Calculated properties

crystal  system  theory  remark  result
an isolated pair of neutral C and Sr atoms  lowest electronic state found, spin-unrestricted  scalar-relativistic r2SCAN  -  N↑ − N↓ at 1 Å separation 0.00; N↑ − N↓ at 1.1 Å separation 0.00; N↑ − N↓ at 1.2 Å separation 0.00; N↑ − N↓ at 1.3 Å separation 0.00; N↑ − N↓ at 1.4 Å separation 0.00; N↑ − N↓ at 1.5 Å separation 0.00
Ge–Tl pair (neutral atoms, isolated)  lowest-energy state found, separate α and β spatial orbitals  scalar-relativistic r2SCAN  spin-contaminated, so the true ground state's may differ  N↑ − N↓ at 0.35 Å separation 1
Mg–Au pair (neutral atoms, isolated)  lowest-energy state found, separate α and β spatial orbitals  scalar-relativistic r2SCAN  -  N↑ − N↓ at 2 Å separation 1; N↑ − N↓ at 2.2 Å separation 1
an isolated pair of neutral P and Mo atoms  lowest electronic state found, spin-unrestricted  scalar-relativistic LDA  unlike r2SCAN's  N↑ − N↓ at 0.2 Å separation 1; N↑ − N↓ at 0.25 Å separation 1
B–K pair (neutral atoms, isolated)  lowest-energy state found, separate α and β spatial orbitals  scalar-relativistic Hartree-Fock  unlike r2SCAN's  N↑ − N↓ at 0.25 Å separation 2; N↑ − N↓ at 0.3 Å separation 2; N↑ − N↓ at 0.35 Å separation 2; N↑ − N↓ at 0.4 Å separation 2; N↑ − N↓ at 0.45 Å separation 2; N↑ − N↓ at 0.5 Å separation 2
Sb–Xe pair (neutral atoms, isolated)  lowest-energy state found, separate α and β spatial orbitals  scalar-relativistic ωB97M-V  unlike r2SCAN's  N↑ − N↓ at 0.35 Å separation 1; N↑ − N↓ at 0.7 Å separation 3; N↑ − N↓ at 2.8 Å separation 1
B–Zn pair (neutral atoms, isolated)  lowest-energy state found, separate α and β spatial orbitals  scalar-relativistic r2SCAN  -  N↑ − N↓ at 1.4 Å separation 3; N↑ − N↓ at 1.5 Å separation 3; N↑ − N↓ at 1.6 Å separation 3; N↑ − N↓ at 1.8 Å separation 1; N↑ − N↓ at 2 Å separation 1
Ti–Pd pair (neutral atoms, isolated)  lowest-energy state found, separate α and β spatial orbitals  scalar-relativistic r2SCAN  -  N↑ − N↓ at 0.25 Å separation 0.00; N↑ − N↓ at 0.3 Å separation 0.00; N↑ − N↓ at 0.35 Å separation 0.00; N↑ − N↓ at 0.4 Å separation 0.00; N↑ − N↓ at 0.45 Å separation 0.00; N↑ − N↓ at 0.5 Å separation 2